First-principles data

1. cubic Ba4As2Se (Fd-3m, no. 227): PET-OMat-S+D3(BJ) (machine-learned potential) volume per atom 45 Å3/atom
2. orthorhombic SrCaZr2N4 (Imma, no. 74): MACE-MPA-0 (machine-learned potential) volume per atom 14 Å3/atom
3. tetragonal LaAu2Zn2 (I4/mmm, no. 139): r2SCAN volume per atom 21 Å3/atom
4. monoclinic Ba4In4AsP3 (Pm, no. 6): r2SCAN volume per atom 31 Å3/atom
5. monoclinic In2Al2As3Sb (Cm, no. 8): r2SCAN volume per atom 27 Å3/atom
6. orthorhombic MgBe3C4N8 (I222, no. 23): r2SCAN volume per atom 10 Å3/atom
7. Cr2ZnN (Cmcm): PBEsol volume per atom 11 Å3/atom
8. orthorhombic NiSnSb (Pmn2_1, no. 31): PBEsol volume per atom 20 Å3/atom
9. HfTiAg2 (Cmm2): r2SCAN volume per atom 18 Å3/atom
10. monoclinic MgHgZn2Se4 (Cm, no. 8): PBEsol volume per atom 25 Å3/atom
11. tetragonal Mg2La4Ir5RhGa8 (I-42m, no. 121): r2SCAN volume per atom 20 Å3/atom
12. HfCuSiAs (P4/nmm): r2SCAN+SOC volume per atom 16 Å3/atom
13. monoclinic RbCo3O6 (C2/m, no. 12): r2SCAN volume per atom 13 Å3/atom
14. tetragonal HfTi2C2N (I4mm, no. 107): r2SCAN volume per atom 11 Å3/atom
15. orthorhombic Zr2TaVGe2 (Immm, no. 71): r2SCAN volume per atom 18 Å3/atom
16. monoclinic Sn3Pb3O8 (Pm, no. 6): PBEsol volume per atom 17 Å3/atom